1. Hf2Se in P63/mmc: revTPSS electronic density of states near the Fermi level (within about 0.2 eV) 0.370 states/eV per atom
2. monoclinic WMoSiGe3 in Cm, uniaxial [100] strain of +1%: GGA-PBEsol electronic density of states near the Fermi level (within about 0.2 eV) 0.221 states/eV per atom, E_strained − E_unstrained 1.736 meV/atom, σ (uniaxial, tension positive) 3.643 GPa
3. hexagonal ZrN in P-62m: LDA electronic density of states near the Fermi level (within about 0.2 eV) 0.688 states/eV per atom
4. Ni3Ag3O4 in R-3m: LDA electronic density of states near the Fermi level (within about 0.2 eV) 0.757 states/eV per atom, spin polarisation of the electronic states near the Fermi level 13.01 %, maximum atom-resolved spin moment 0.276 μB
5. hexagonal SrPdAg4 in P-6m2, -1% biaxial strain parallel to (10-10): GGA-PBEsol electronic density of states near the Fermi level (within about 0.2 eV) 0.285 states/eV per atom, E_strained − E_unstrained 2.078 meV/atom, avg. in-plane stress (+ = tension) -1.646 GPa
6. cubic V in Fd-3m: rSCAN electronic density of states near the Fermi level (within about 0.2 eV) 1.438 states/eV per atom
7. Ru2Ni3Ag in P4/mmm: MS1 electronic density of states near the Fermi level (within about 0.2 eV) 1.040 states/eV per atom
8. tetragonal Sr4SnP in P4/mmm: LDA electronic density of states near the Fermi level (within about 0.2 eV) 0.451 states/eV per atom
9. tetragonal Mg2Sc2Cu in I4/mmm: r²SCAN electronic density of states near the Fermi level (within about 0.2 eV) 0.637 states/eV per atom
10. hexagonal SrPt2Zn3 in P6/mmm, shear strain of +2.25% between the [11-20] and [1-100] directions: GGA-PBEsol electronic density of states near the Fermi level (within about 0.2 eV) 0.346 states/eV per atom, E_strained − E_unstrained 1.248 meV/atom, shear stress 0.968 GPa
11. trigonal SrLaPt2P2 in P-3m1: vdW-DF3-opt2 electronic density of states near the Fermi level (within about 0.2 eV) 0.214 states/eV per atom
12. CoB in I41/amd: GGA-PBEsol electronic density of states near the Fermi level (within about 0.2 eV) 0.714 states/eV per atom, energy per atom referenced to the Cmcm structure 24.61 meV/atom
13. Cu3Au-type Pt3In: GGA-PBEsol electronic density of states near the Fermi level (within about 0.2 eV) 0.745 states/eV per atom, average Fermi velocity 3.981 10⁵ m/s, directionally averaged bare plasma frequency 4.945 eV, directionally averaged resistivity–mean free path product 9.432 10⁻¹⁶ Ω m²
14. SrCaN4 in C2, +2% uniaxial strain along [010]: GGA-PBEsol electronic density of states near the Fermi level (within about 0.2 eV) 0.434 states/eV per atom, E_strained − E_unstrained 1.061 meV/atom, σ (uniaxial, tension positive) 1.182 GPa
15. tetragonal ScTi2Ga4 in I4/mmm: SCAN (remark: doubtful: the average over energy may be far from the value at the Fermi level itself, and can even change the other way) electronic density of states near the Fermi level (within about 0.2 eV) 0.724 states/eV per atom
16. orthorhombic TaIr5 in Cmmm, -0.75% biaxial strain parallel to (001): LDA (VWN) electronic density of states near the Fermi level (within about 0.2 eV) 0.604 states/eV per atom
17. PtIn2 in Fm-3m, +2.4% biaxial strain in the (111) plane, other dimensions held: LAK electronic density of states near the Fermi level (within about 0.2 eV) 0.398 states/eV per atom, average Fermi velocity 11.01 10⁵ m/s, E_strained − E_unstrained 13.87 meV/atom, avg. in-plane stress (+ = tension) 4.168 GPa
18. cubic CaCu5 in F-43m, at the lattice parameters of LaCu5: SOGGA electronic density of states near the Fermi level (within about 0.2 eV) 0.504 states/eV per atom
19. tetragonal CaIr2As2 in I4/mmm: MS2 electronic density of states near the Fermi level (within about 0.2 eV) 0.385 states/eV per atom
20. La2PSb in P4/mmm: HSE06 electronic density of states near the Fermi level (within about 0.2 eV) 0.050 states/eV per atom, modulus of rigidity (Hill average) 40.41 GPa, E_Hill 100.2 GPa, stiffness matrix element C11 114.7 GPa, stiffness matrix element C12 56.38 GPa, stiffness matrix element C13 20.95 GPa
21. orthorhombic Hf3CP2 in Immm: HSE06 electronic density of states near the Fermi level (within about 0.2 eV) 0.281 states/eV per atom
22. tetragonal YTiPt in P4/nmm: WC electronic density of states near the Fermi level (within about 0.2 eV) 1.074 states/eV per atom
23. tetragonal HfZrNb2Ge2 in I4mm: r²SCAN electronic density of states near the Fermi level (within about 0.2 eV) 0.453 states/eV per atom
24. monoclinic Ru3Co2Al5 in P2/m: r²SCAN electronic density of states near the Fermi level (within about 0.2 eV) 0.602 states/eV per atom